Simulation summary

According to r²SCAN+rVV10, a neutral Mo vacancy (next to 3 Mo and 11 V) in V13Mo3 (Amm2) (32-atom cell, Mo-rich) has a formation energy of 3.18 eV. According to HSE06 hybrid DFT, a neutral Al-on-Y antisite in Y2Cu4GaAl3 (P-4m2) (30-atom cell, from the pure elements) (remark: doubtful: it includes the strain energy of another functional's geometry) has a formation energy of 3.09 eV.